Computed values

Calculations on silver gallate (AgGaO2) (space group Pna21) (+5.4% shear, axes [001] and [010]) with WC yield a calculated E_gap of 0.2 eV. Measurements on unstrained AgGaO2 (β, Pna21) find a band gap of 2.1 eV.

Calculations on Pd2Co (space group I4/mmm) with r²SCAN+SOC yield a mean density of states in a window of roughly ±0.2 eV centred on EF of 0.731 states/eV per atom, a highest spin moment of any atom of 2.216 Bohr magnetons and a maximum absolute m_orb over all atomic sites of 0.106 Bohr magnetons.

With LDA, we obtain for Ti3C2Si MAX phase (6 GPa) a mean density of states in a window of roughly ±0.4 eV centred on EF of 0.306 states/eV per atom.

Calculations on KIrF6 (space group R-3m) with r2SCAN yield a cell length a of 7.545 Å, a unit-cell parameter c of 7.242 Å, a density ρ of 4.818 g/cc and an avg. NN distance rNN of 2.015 Å.

Calculations on AlSrB2O6 (space group R-3) (6 GPa) with MN12-L yield a mean density of states in a window of roughly ±0.2 eV centred on EF of 0.767 states/eV per atom.

With r²SCAN+SOC, we obtain for Pb2Li2YCa (space group P-3m1) (remark: doubtful: it includes the strain energy of another functional's geometry) a ΔEf of -0.7 eV atom⁻¹.

With HSE06, we obtain for AgGdMg2 (space group I4/mmm) (1.5 GPa) an atomic volume of 22 A^3/atom.

With Stillinger-Weber (force field), we obtain for Hg7Se5Te2 (space group R3m) an atomic volume of 30 A^3/atom.

With r²SCAN-L, we obtain for Ni4Zr3Ge2Si2 (space group Immm) (remark: doubtful: it includes the strain energy of another functional's geometry) a ΔEf of -0.8 eV atom⁻¹.

Calculations on Rh2Al3 (space group P-3m1) with r2SCAN yield a mean density of states in a window of roughly ±0.2 eV centred on EF of 0.550 states/eV per atom and a ΔE relative to I4/mmm of 46.88 meV atom⁻¹.

With PBEsol, we obtain for Al3Ba7O2 (space group Cmmm) a θD from the mean sound velocity of 182.7 K.

With PBEsol, we obtain for La2Rh4CoBi3 (space group P-4m2) (remark: without LO-TO splitting) an ω_max(Γ) of 226 cm^-1.